Computed values

crystal & space group & system & theory & remark & result \\
\hline
Al$_4$GeO$_8$ & C2/m & O$_{\mathrm{i}}$, in the growth that favours it most & r²SCAN with HSE06 band edges & - & defect formation enthalpy with the Fermi energy at midgap 2.99 eV \\
AgCd$_2$AlTe$_4$ & I-42m & Cd$_{\mathrm{Al}}$, in the growth that favours it most & r²SCAN+rVV10 with HSE06 band edges & - & energy of formation for net charge 0 with the electron chemical potential at the VBM 0.99 eV; energy of formation for net charge -1 with the electron chemical potential at the VBM 1.13 eV \\
In$_2$SnTe & I-42d & (110) face, In-terminated, with SnTe beneath & r²SCAN+rVV10 & - & mean of the two principal surface stresses (tension positive) 0.4 N/m \\
Mo$_2$SeS$_3$ & P3m1 & V$_{\mathrm{Mo}}$, site 1b at 1/3 2/3 0.49 & r²SCAN+rVV10 with HSE06 band edges & - & spectral width of the emission at room temperature (e⁻ capture, initial q = 0) 0.16 eV \\
ordered ferroelectric HfZrO$_4$ & - & Li hopping between interstitial positions, singly positive & r2SCAN meta-GGA & this method missed its lab check & migration energy along the [1 0 0] direction 1.18 eV \\
ThPb$_3$ & Pm-3m & V$_{\mathrm{Th}}^{0}$, Th-rich & r2SCAN meta-GGA & - & formation energy before geometry optimization 1.74 eV \\
Bi$_4$Se$_3$S$_3$ & Pmc2$_1$ & F$_{\mathrm{Se}}$, site 2a at 0 0.05 0.71, in the growth that favours it most & r²SCAN+rVV10 with HSE06 band edges & further charges may be stable & defect formation enthalpy with the Fermi energy at midgap 0.21 eV \\
monoclinic HfO$_2$ & - & (Si$_{\mathrm{Hf}}$–Sr$_{\mathrm{Hf}}$) defect complex & r2SCAN meta-GGA & some electrons of Si_Hf–Sr_Hf(-4) may be the host's own & metastable ε(-4/-3) − E$_v$ 4.73 eV \\